## amorphous InGaZnO4 (a-InGaZnO4), O atom (bonded to 2 In and 1 Ga; to 2 In, 1 Ga and 1 Zn without the defect; 3.75 Å from the defect) at interstitial H (charge -1; as H on metal; nearest metals Ga at 1.6 Å, Zn at 2.0 Å, Ga at 2.8 Å, In at 3.0 Å and Ga at 3.3 Å)
HSE06 on r2SCAN geometries results
remark: such values missed their lab check; a learned potential made the glass; usually not the lowest form at this charge; includes a lasting rearrangement of the glass
quadrupole coupling C_Q of ¹⁷O: 5.14 MHz